Compound & Space group & System & Method & Remark & Result \\
\hline
FrRbK2Cl4 & #10 & - & r2SCAN meta-GGA & - & formation energy -2.18 eV/atom \\
RhCo4Ga5 & P4/mmm & (110) surface, 6.1 Å film & HISS & doubtful & work function 4.48 eV \\
Sc2IrCo & #123 & neutral scandium vacancy, vs. pure elements, 32 atoms/cell & DFT (PBEsol) & - & formation energy 4.20 eV \\
Hf2ZrS4Te2 & #12 & two-dimensional structure, 1L & HSE12s+SOC & - & electron affinity 4.85 eV \\
Pt2CuAl & #123 & - & r2SCAN meta-GGA & - & density of states within about 0.4 eV of the Fermi level 0.200 states/eV per atom \\
Ta2Nb3VN6 & P-6m2 & Pb substituting for Nb (site 2 of 2), 1 in 12 & HSE06 hybrid DFT & - & density of states within about 0.4 eV of the Fermi level 0.204 states/eV per atom \\
nickel aluminate (NiAl2O4) & #141 & antimony substitutional on aluminum, 1 of 8 replaced & HSEsol & - & net spin moment of the cell 6.075 μB; largest spin moment on one atom 1.416 μB \\
MgLa2Ir4Si3 & #21 & ruthenium substitutional on iridium (site 2 of 3), 1 of 12 replaced & HISS & - & density of states within about 0.4 eV of the Fermi level 0.412 states/eV per atom \\
TaPt & - & film with its surfaces parallel to the (110) planes, approximately 9 Å in thickness, {11-22}-oriented in the parent hexagonal frame, nickel in place of the outermost platinum & HSE06 hybrid DFT & - & density of states within about 0.2 eV of the Fermi level 0.575 states/eV per atom \\
CaScIn6 & #123 & - & DFT (PBEsol) & - & density of states within about 0.4 eV of the Fermi level 0.475 states/eV per atom \\
LaY5Sb6 & C2/m & - & DFT (PBEsol) & - & density of states within about 0.4 eV of the Fermi level 0.175 states/eV per atom; shear modulus (Hill average) 35.66 GPa; Young's modulus (Hill average) 90.20 GPa; Poisson's ratio (Hill average) 0.265; longitudinal speed of sound in a polycrystal 4.247 km/s; transverse speed of sound in a polycrystal 2.402 km/s \\
KScRu2O6 & #44 & - & HSE06 hybrid DFT & - & largest spin moment on one atom 1.204 μB \\
Ca2Cu7Al3 & #10 & mercury substitutional on aluminum (next to 2 Al and 6 Cu), 1 of 6 replaced & vdW-DF2 & doubtful: it includes the strain energy of another functional's geometry & substitution energy 1.26 eV \\
TiIrGe & P-6m2 & (11-20) surface, 10.6 Å film & r2SCAN meta-GGA & - & work function 4.61 eV \\
CaScB4 & #191 & zirconium substitutional on scandium, 1 of 4 replaced & r2SCAN meta-GGA & - & density of states within about 0.4 eV of the Fermi level 0.226 states/eV per atom \\
HfNb7Al2C6 & P3m1 & - & DFT (PBEsol) & - & bulk modulus 224 GPa \\